DFT results

## free-standing (100)-cut membrane of rutile-structured TiO₂ (P42/mnm) comprising 6 cationic layers, clean surface
r2SCAN on r2SCAN+rVV10 geometries results
remark: not checked against measurements; these methods wrongly put other TiO2 phases below rutile
energy relative to bulk rutile (P42/mnm): 258.9 meV per cation

## Ru ad-cluster of 3 atoms on Pt(111), lowest-lying isomer found, unreacted with the support
r2SCAN+rVV10 results
remark: this method missed its lab check; includes a change of the slab's own moment; the program warned about an electronic state; its magnetic state differs between methods
E_b/n relative to isolated adatoms (positive = attractive): 0.34 eV
energy required to detach a single atom from the cluster onto the bare surface as an isolated adatom: 0.81 eV

## aqueous cleavage of the Si-O bond of Si(CH2SiH3)(OH)2-OSiH3 (a cluster model of a low-k film or a silane's monolayer) by HF with H3O⁺, associative mechanism, 3 additional explicit waters, preformed etchant complex at 1 mol/L
LC-ωPBE-D3(BJ)/SMD//B3LYP-D4 results
remark: this method missed its lab check; the change with temperature is unreliable
log10 of the pseudo-first-order Eyring rate constant per bond in s⁻¹ at 80 °C and 1 mol/L preassociated etchant: -0.1

## interstitial H in the SiO₂/Si(111) interface region, amorphous SiO₂ layer, 0.1 Å away from interface 2, bonded to 2 silicon atom(s) when the charge is +1 and 1 when it is -1
HSE results
remark: one site in one model; this method missed its lab check
isotropic part of the 29Si hyperfine tensor at the atom with the largest spin, charge state 0: -242.5 MHz

## the reaction RuO4* → RuO3* + O* on Ru(0001) precovered with 7.9 CO per nm², 1.02 nm² cell
rev-vdW-DF2 results
remark: this method missed its lab check on clean surfaces' barriers; the top lies below the separated reactants or products
activation barrier for the back reaction starting from separately adsorbed products: 1.05 eV
transition-state energy referenced to the vapour-phase reactant: -3.63 eV

## RuCpEt(CO)2 adsorbed on amorphous HfO2 with 6.7 OH per nm², coverage 0.84 per nm², intact
r2SCAN+rVV10 results
remark: one small patch, and a learned potential made the glass
Bader net charge on the adsorbed molecule or its fragments: -0.02 e
vacuum energy level shift on adsorption: 0.20 eV

## NbRh3 (Pm-3m)
RPBE results
remark: not checked against measurements
Drude plasma frequency squared, (ħω_p,D)²: 30.1 eV²

## adsorbed BH₃ on amorphous SiO₂ at an OH coverage of 4.1 groups per nm², molecularly adsorbed at 0.69 per nm²
rev-vdW-DF2//r2SCAN+rVV10 results
remark: the same calculation in r2SCAN+rVV10 missed its lab check; one small patch, and a learned potential made the glass; the surface is metastable, as it has a lower form; at best metastable, as a reacted form is lower in r2SCAN+rVV10
E_ads (vs. ½ B₂H₆): 0.08 eV